Simulation summary

PET-MAD-S 1.6 (machine-learned potential) run on CN3Nb2Ti2 (Cmmm) finished: lowest Γ-point phonon frequency excluding acoustic modes (imaginary reported as negative) = 118.1 1/cm
r2SCAN meta-GGA run on intermetallic Ag3Zn3Sn2 (Pmm2) finished: formation enthalpy = 0.12 eV per atom